Compound; Space group; experiment; Theory; E_form [eV per atom]
GaCo₂Cu₃O₆; No. 193; -; r2SCAN+U; -1.24
Zn₄Cu₃Pd; No. 139; -; r2SCAN; -0.22
Li₆BP₃O₈; No. 44; -; r2SCAN+rVV10; -2.29
GeAs2; P-421m; -; r2SCAN; -0.04
SnMn₂S₄; No. 65; -; r2SCAN; -0.83
Ba₂C₁₂HF; No. 156; -; r2SCAN; -0.49
CdAlSiAs3; C2221; -; HSEsol; -0.32
TaCsS₃; No. 194; -; r2SCAN+rVV10; -1.34
Ga₂In₇Ni₉; No. 189; -; r2SCAN; -0.25
MoV₂Si; No. 131; -; r2SCAN; -0.49
NaVO3; Cc; NaVO3 (C2/c): formation enthalpy = -1145.8 kJ/mol (298 K); r2SCAN; -2.46
InK₃Sb₂; No. 72; -; r2SCAN+rVV10; -0.56
Nb₄BaK₃O₁₂; No. 229; -; r2SCAN; -2.88
ordered Ta₁.₅Nb₁.₅VIr₄Ge₄; No. 6; -; r2SCAN; -0.52
Ni₃Ba₂N₂; No. 64; -; r2SCAN; -0.49
In8SbP7; P3m1; -; r2SCAN+rVV10; -0.31
Hf₃CN; No. 160; -; PBEsol; -1.21
InBiLi₂S₄; No. 13; -; r2SCAN; -0.94
Cu4ZnFeGe2S8; Amm2; -; r2SCAN; -0.52
AlGaRu; No. 123; -; r2SCAN; -0.56
Zn₂SiO₄; No. 121; Zn2SiO4 (willemite, R-3): formation enthalpy = -1636.5 kJ/mol (298 K); r2SCAN; -2.23
Sc₂BSe; No. 194; -; PBEsol; -0.94
Fe₂BiGdO₆; No. 146; -; r2SCAN; -2.09
Bi₂O₆S; No. 15; -; r2SCAN; -1.48